Within r²SCAN+SOC, monoclinic IrSi2Y2 in C2/m (remark: doubtful: it includes the strain energy of another functional's geometry) is found to have a formation energy from the elements of -1.0 eV atom⁻¹.
Within r²SCAN+D3(BJ)-ATM, trigonal Ba5O14V5 in P-3m1 is found to have a formation energy from the elements of -3.0 eV atom⁻¹.
tetragonal C3Hf3N4Ti4 in I4mm was studied in DFT-r2SCAN, where its formation energy from the elements equals -1.5 eV atom⁻¹.
Cd2Hg4S5Te in P3 was studied in DFT-HSE06, where its formation energy from the elements equals -0.4 eV atom⁻¹.
tetragonal NiP2Y in I-4m2 was studied in DFT (LDA) (remark: doubtful: it includes the strain energy of another functional's geometry), where its formation energy from the elements equals -1.1 eV atom⁻¹.
CaSn2S4 in Ama2 was studied in PET-OMAD-S (machine-learned potential), where its formation energy from the elements equals -0.9 eV atom⁻¹.
scheelite calcium tungsten oxide was studied in DFT-PBEsol, where its formation energy from the elements equals -2.7 eV atom⁻¹. Experiment gives it a formation enthalpy of -381.5 kcal/mol (298 K, hydrogen reduction equilibrium).
orthorhombic La3NiPt2Sn2Zn in Amm2 was studied in DFT-r2SCAN, where its formation energy from the elements equals -0.9 eV atom⁻¹.
trigonal Al3NbTi2 in P-3m1 was studied in BEEF-vdW (remark: doubtful: it includes the strain energy of another functional's geometry), where its formation energy from the elements equals -0.3 eV atom⁻¹.
Within MS-PBEl, cubic GaIn8Pt3 in Pm-3m (remark: doubtful: it includes the strain energy of another functional's geometry) is found to have a formation energy from the elements of -0.4 eV atom⁻¹.
tetragonal HfLi2S4Zn in P-42m was studied in vdW-DF3-opt2, where its formation energy from the elements equals -1.4 eV atom⁻¹.
Within PET-OMat-S (machine-learned potential), rhombohedral Bi3Ga4S8Sb in R-3m is found to have a formation energy from the elements of -0.3 eV atom⁻¹.
Within r²SCAN+SOC, hexagonal Au15Pt in P-6m2 (remark: doubtful: it includes the strain energy of another functional's geometry) is found to have a formation energy from the elements of 0.0 eV atom⁻¹.
Within optB88-vdW, monoclinic Ag3Au4CdIn in Cm (remark: doubtful: it includes the strain energy of another functional's geometry) is found to have a formation energy from the elements of -0.1 eV atom⁻¹.
cubic AgAu3Cu16Hf4 in P-43m was studied in GAM (remark: doubtful: it includes the strain energy of another functional's geometry), where its formation energy from the elements equals -0.1 eV atom⁻¹.
Within PET-MAD-S 1.6 (machine-learned potential), orthorhombic C3Si12Sn in Fmm2 is found to have a formation energy from the elements of 0.3 eV atom⁻¹.